YScFe4 [F-43m], neutral Fe vacancy, 24-atom cell by DFT (PBEsol) → density of states N(E) averaged over approximately EF ± 0.4 eV 1.044 states/eV per atom, spin polarization near the Fermi level -17.64 %, M_tot per cell 19.94 Bohr magnetons, largest on-site spin moment 1.680 Bohr magnetons
In2SbBi [P4mm], neutral In-on-Sb antisite, 32-atom cell by vdW-DF-C09 → density of states N(E) averaged over approximately EF ± 0.4 eV 0.363 states/eV per atom
niobium metal (Nb) by DFT (PBEsol) → density of states N(E) averaged over approximately EF ± 0.4 eV 1.357 states/eV per atom
Ti3Co3GeSi2 [P-62m] by DFT (PBE) → density of states N(E) averaged over approximately EF ± 0.4 eV 0.757 states/eV per atom
rock-salt TiN [Fm-3m] by r2SCAN meta-GGA → density of states N(E) averaged over approximately EF ± 0.4 eV 0.411 states/eV per atom, polycrystalline shear modulus in the Voigt-Reuss-Hill approximation 205.9 GPa, E_VRH 501.7 GPa, elastic tensor component C11 636.0 GPa, elastic tensor component C12 127.4 GPa, elastic tensor component C44 178.7 GPa; vs measured: shear modulus = 173 GPa (Brillouin scattering), Young's modulus = 440 GPa, C11 = 631 GPa (cubic), C12 = 171 GPa (cubic), C44 = 163 GPa (cubic)
BaHg [Pm-3m] by DFT (PBEsol) → density of states N(E) averaged over approximately EF ± 0.4 eV 0.734 states/eV per atom
B2 ruthenium monoaluminide [Pm-3m] by LAK → density of states N(E) averaged over approximately EF ± 0.4 eV 0.689 states/eV per atom
AgCu2Sn [P21/m], Fe substituting for Cu (next to 2 Ag, 6 Cu and 4 Sn), 6.25% Fe by r²SCAN+rVV10 → density of states N(E) averaged over approximately EF ± 0.4 eV 0.269 states/eV per atom, spin polarization near the Fermi level -12.53 %, M_tot per cell 2.937 Bohr magnetons, largest on-site spin moment 2.841 Bohr magnetons
Ni3IrSi4 [Pm], As on the Si site (AsSi) (site 4 of 4), 1 of 16 replaced by RPBE → density of states N(E) averaged over approximately EF ± 0.4 eV 0.304 states/eV per atom
ReRuB4 [P-6m2], neutral Ru vacancy, 24-atom cell by DFT (PBEsol) → density of states N(E) averaged over approximately EF ± 0.4 eV 0.265 states/eV per atom
TaMoS3Se [P3m1], neutral S monovacancy (VS) (site 2 of 3), 24 atoms/cell by PBE+D3(BJ) → density of states N(E) averaged over approximately EF ± 0.4 eV 0.419 states/eV per atom
TaNbAl6 [P4/mmm] by PW91 → density of states N(E) averaged over approximately EF ± 0.4 eV 0.169 states/eV per atom